[LDA] triclinic ordered Mg0.2Zn0.2Cd0.6Te (P1) (remark: doubtful: it includes the strain energy of another functional's geometry): formation enthalpy = -0.5 eV atom⁻¹
[r²SCAN+D3(BJ)] Sc4SSe3Te2 (R3m): formation enthalpy = -1.8 eV atom⁻¹
[PBEsol] BaSrGa2Si2 (P4mm): formation enthalpy = -0.3 eV atom⁻¹
[PET-OMat-S (machine-learned potential)] orthorhombic LaAuAl (Imm2): formation enthalpy = -0.8 eV atom⁻¹
[LDA] triclinic ZnCdHgO3 (P1): formation enthalpy = -1.2 eV atom⁻¹
[SCAN+rVV10] tetragonal ordered GeS0.8Te0.2 (I-4m2) (remark: doubtful: it includes the strain energy of another functional's geometry): formation enthalpy = 0.0 eV atom⁻¹
[HSE06+D3(BJ)] Y3AlHf2N4 (Cm): formation enthalpy = -1.4 eV atom⁻¹
[PBEsol+D3(BJ)] tetragonal MgHg2Te3 (I-4m2) (remark: doubtful: it includes the strain energy of another functional's geometry): formation enthalpy = -0.2 eV atom⁻¹
[HSE06] hexagonal HfAgZn (P-6m2) (remark: doubtful: it includes the strain energy of another functional's geometry): formation enthalpy = 0.0 eV atom⁻¹
[PET-MAD-S 1.6 (machine-learned potential)] tetragonal YHfAs (P4/nmm): formation enthalpy = -1.1 eV atom⁻¹
[N12] cubic SrCaAuSb (F-43m): formation enthalpy = -0.8 eV atom⁻¹
[vdW-DF-cx] tetragonal ordered In0.5Ga0.5Bi (I-42d) (remark: doubtful: it includes the strain energy of another functional's geometry): formation enthalpy = 0.1 eV atom⁻¹
[r²SCAN+SOC] hexagonal BaCu (P63/mmc): formation enthalpy = 0.0 eV atom⁻¹
[optPBE-vdW] orthorhombic Ra3BaO4 (Cmmm): formation enthalpy = -2.6 eV atom⁻¹
[PET-MAD-S 1.6 (machine-learned potential)] monoclinic Sr6S5Se (C2/m): formation enthalpy = -2.5 eV atom⁻¹
[LDA] cubic Ba2LuVO6 (Fm-3m): formation enthalpy = -3.3 eV atom⁻¹
[PBEsol] tetragonal K2SCl4 (I4/mmm): formation enthalpy = -1.2 eV atom⁻¹
[SevenNet-0 (machine-learned potential)] rhombohedral TiV5C3 (R3): formation enthalpy = -0.5 eV atom⁻¹
[optPBE-vdW] monoclinic TaNb2Os3Rh6 (C2/m): formation enthalpy = -0.4 eV atom⁻¹
[PBEsol] cubic ScCdNi4 (F-43m): formation enthalpy = -0.4 eV atom⁻¹
[HSE06] tetragonal ZrVGe (P4/nmm): formation enthalpy = -0.8 eV atom⁻¹
[MACE-MPA-0 (machine-learned potential)] cubic TiMo3 (Fm-3m): formation enthalpy = -0.1 eV atom⁻¹
[WC] GaBP2 (P-4m2): formation enthalpy = -0.2 eV atom⁻¹
[r2SCAN] orthorhombic AgBiS (Pnma): formation enthalpy = -0.1 eV atom⁻¹
[HSE06] tetragonal ZrAgAl2 (P4/mmm) (remark: doubtful: it includes the strain energy of another functional's geometry): formation enthalpy = -0.4 eV atom⁻¹
[SCAN] alpha-quartz GeO2 (P3121) (remark: doubtful: it includes the strain energy of another functional's geometry): formation enthalpy = -1.8 eV atom⁻¹ [experimental value: formation enthalpy = -132.6 kcal/mol (hexagonal)]
[LDA] cubic Cd3GeN (Pm-3m): formation enthalpy = 0.5 eV atom⁻¹
[r2SCAN] triclinic ordered Cs0.75K0.25AgO (P1): formation enthalpy = -0.8 eV atom⁻¹
[HSE06] tetragonal SrAg2GaGe (I4mm): formation enthalpy = -0.3 eV atom⁻¹
[LDA] orthorhombic PtRh3 (Pmm2): formation enthalpy = 0.1 eV atom⁻¹
[LDA] monoclinic ordered In0.5Al0.5GaSe3 (Cm) (remark: doubtful: it includes the strain energy of another functional's geometry): formation enthalpy = -0.6 eV atom⁻¹
[PBEsol] trigonal Pt2In2Sn (P-3m1): formation enthalpy = -0.4 eV atom⁻¹